Calculated properties

| compound | symmetry | theory | remark | result |
|---|---|---|---|---|
| CoNiSn | P63/mmc, hexagonal | r2SCAN+rVV10 | - | max. atomic moment 1.24 μ_B; magnetic energy difference ΔE = E_other − EFM (lowest-energy other order) -17.6 meV per magnetic atom |
| SrGd2Fe2O7 | I4/mmm | r2SCAN+U | - | max. atomic moment 6.85 μ_B; saturation magnetisation μ_0M_s 0.00 T; magnetic energy difference ΔE = E_other − EFM (lowest-energy other order) -163 meV per magnetic atom |
| RbYbF3 | Pm-3m, cubic | r2SCAN+rVV10 | the magnetic order is undecided | max. atomic moment 0.11 μ_B; saturation magnetisation μ_0M_s 0.01 T; magnetic energy difference ΔE = E_other − EFM (lowest-energy other order) 4 meV per magnetic atom |
| FeP2O6 | I4122, tetragonal | r2SCAN+U | - | max. atomic moment 3.42 μ_B; saturation magnetisation μ_0M_s 0.00 T; magnetic energy difference ΔE = E_other − EFM (lowest-energy other order) -1 meV per magnetic atom |
| FeBr2F | P42/mmc, tetragonal | r2SCAN+rVV10 | - | max. atomic moment 3.69 μ_B; saturation magnetisation μ_0M_s 0.00 T; magnetic energy difference ΔE = E_other − EFM (lowest-energy other order) -75 meV per magnetic atom |
| CoF4 (cobalt tetrafluoride) | P21/c, monoclinic | DFT (r2SCAN) | - | max. atomic moment 2.16 μ_B; saturation magnetisation μ_0M_s 0.57 T; magnetic energy difference ΔE = E_other − EFM (lowest-energy other order) 0.0 meV per magnetic atom |
| LaMgSi | P4/nmm, tetragonal | DFT (PBE) | - | max. atomic moment 0.23 μ_B; saturation magnetisation μ_0M_s 0.10 T; abs((N_↑ − N_↓)/(N_↑ + N_↓)) at EF 42 %; magnetic energy difference ΔE = E_other − EFM (lowest-energy other order) 10 meV per magnetic atom |
| Sc7Cl12 | R3, rhombohedral | DFT (r2SCAN) | - | max. atomic moment 0.52 μ_B; saturation magnetisation μ_0M_s 0.00 T |
| CaCo2RhB2 | Cmmm, orthorhombic | DFT (r2SCAN) | - | max. atomic moment 0.48 μ_B; saturation magnetisation μ_0M_s 0.00 T; abs((N_↑ − N_↓)/(N_↑ + N_↓)) at EF 0.0 %; magnetic energy difference ΔE = E_other − EFM (lowest-energy other order) -9 meV per magnetic atom |
| Mn2Fe3VO8 | Cm, monoclinic | r2SCAN+U | - | max. atomic moment 4.11 μ_B; saturation magnetisation μ_0M_s 0.23 T |
| TiFeH4 | R-3m, rhombohedral | DFT (r2SCAN) | - | max. atomic moment 2.42 μ_B; saturation magnetisation μ_0M_s 0.00 T; abs((N_↑ − N_↓)/(N_↑ + N_↓)) at EF 0.0 %; magnetic energy difference ΔE = E_other − EFM (lowest-energy other order) -73.1 meV per magnetic atom |
| TiNbO4 | Cmmm, orthorhombic | DFT (r2SCAN) | - | max. atomic moment 0.28 μ_B; saturation magnetisation μ_0M_s 0.14 T; abs((N_↑ − N_↓)/(N_↑ + N_↓)) at EF 71 %; magnetic energy difference ΔE = E_other − EFM (lowest-energy other order) 12 meV per magnetic atom |
| Ba3FeO5 | I4/mcm, tetragonal | DFT (r2SCAN) | - | max. atomic moment 2.82 μ_B; saturation magnetisation μ_0M_s 0.00 T; magnetic energy difference ΔE = E_other − EFM (lowest-energy other order) -2 meV per magnetic atom |
| KFe(CO3)2 | Pa-3, cubic | DFT (r2SCAN) | - | max. atomic moment 3.98 μ_B; saturation magnetisation μ_0M_s 0.00 T; magnetic energy difference ΔE = E_other − EFM (lowest-energy other order) -13 meV per magnetic atom |
| Lu6Mn2Fe | P-62m, hexagonal | DFT (r2SCAN) | - | max. atomic moment 4.11 μ_B; saturation magnetisation μ_0M_s 0.29 T; abs((N_↑ − N_↓)/(N_↑ + N_↓)) at EF 2 %; magnetic energy difference ΔE = E_other − EFM (lowest-energy other order) -42 meV per magnetic atom |
| K2CoO3 | Cmcm, orthorhombic | r2SCAN+rVV10 | - | max. atomic moment 2.75 μ_B; saturation magnetisation μ_0M_s 0.00 T; magnetic energy difference ΔE = E_other − EFM (lowest-energy other order) -390 meV per magnetic atom |